Task: estimate the r²SCAN+rVV10 result for non-polar orthorhombic (Pbcn) HfO2 with Ce on 12.5% of the cation sites, with the dopants filling adjacent cation planes in turn, normal to the polar phase's c axis (Hf28Ce4O64 periodic cell, no epitaxial constraint, relaxed lattice).
Answer: Ce effective coordination number 5.9, mean Ce bond length 2.242 angstrom, Hf effective coordination number 5.8, mean Hf bond length 2.084 angstrom, O effective coordination number 2.9 and mean O bond length 2.097 angstrom

Task: estimate the B2GP-PLYP-D3(BJ)//ωB97X-D3(BJ) result for the gas-phase ion-pair formation e⁻ + AlMe2Cl → AlMe2⁺ + Cl⁻ + e⁻ (remark: not checked against measurements).
Answer: thermodynamic threshold energy at 0 K 7.82 eV

Task: estimate the transition-state theory on rev-vdW-DF2//r²SCAN+rVV10 result for the reaction Hf(NO3)4 → HfN4O12* (with its ring open) on Cu (111), bare (in-plane cell area 0.88 nm², pressure of the gas 10 Pa) (remark: this method missed its lab check on sticking probabilities; an upper limit; no saddle was found; the adsorbed molecule has a nearly broken bond).
Answer: log₁₀ of the net reaction rate per surface site (s⁻¹) at 150 °C, side reactions ignored 4.1, log₁₀ of the net reaction rate per surface site (s⁻¹) at 250 °C, side reactions ignored 4.0, log₁₀ of the net reaction rate per surface site (s⁻¹) at 350 °C, side reactions ignored 4.0 and log₁₀ of the net reaction rate per surface site (s⁻¹) at 450 °C, side reactions ignored 3.9

Q: What does r²SCAN+rVV10 give for the reaction N2H4 → NH2* + NH2* (dissociative adsorption) on bare W(110) facet (periodic surface cell, 1.13 nm²) (remark: this method missed its lab check on barriers)?
A: The activation barrier from the adsorbed state is 0.36 eV, the ΔETS with reactants at infinite separation as reference is -1.67 eV and the reverse activation barrier Ea(rev) is 2.66 eV.

Q: What does r²SCAN+rVV10 give for a free-standing (001) film of 12 cation layers cut from polar orthorhombic (Pca21) HfO2 (polar axis c, with 1 × (OH⁻ added on the positive face and H⁺ added on the negative face) per 26 Å² cell) (remark: not checked against measurements)?
A: The average bond length d_avg of O coordinated to 2 metal atoms at the surface with positive polarization charge is 1.99 angstrom, the average Bader charge on O atoms bonded to 2 cations at the positively polarized surface is -1.28 e, the average bond length d_avg of O coordinated to 4 metal atoms at the surface with positive polarization charge is 2.20 angstrom, the average Bader charge on O atoms bonded to 4 cations at the positively polarized surface is -1.36 e, the average M–(μ_2-OH) bond length at the P+ surface is 2.23 angstrom and the average Bader charge qB of OH bridging 2 cations on the positively polarised face is -0.70 e.

Q: What does r²SCAN ΔSCF on r²SCAN+rVV10 geometries give for an N atom (in C6H19AlN3; bonded to 2 C and Al) of reacted Al(NMe2)3 (turned into C6H19AlN3 (with H from the slab, on O)) on α-cristobalite SiO2(101) with 4.9 single silanols per nm² (coverage 0.61 per nm²) (remark: its lab check passed, but had no case like this; other products may be lower)?
A: The nitrogen 1s ionisation energy referred to the adsorbate-free surface's vacuum level after calibration against a single measured line is 403.26 eV.

Q: What does B3LYP-D4/C-PCM give for the aqueous GeH2(OH)-TeGeH3 + HBr reaction (Ge–Te cleavage, GeTe cluster model) (adduct-free direct pathway, 1 M etchant as a preformed complex, 3 added explicit waters) (remark: this method missed its lab check; the vibrations don't confirm a saddle)?
A: The Gibbs free energy increase at 25 °C between the two points that define the ωB97M-V barrier is 70.5 kJ mol⁻¹.

Q: What does r2SCAN give for wurtzite AlN with Sc on 16.7% of the cation sites, with the dopants filling whole columns along c (stress-free, Al40Sc8N48 cell)?
A: The unit-cell dimension a is 3.184 angstrom and the c-axis lattice parameter is 5.000 angstrom.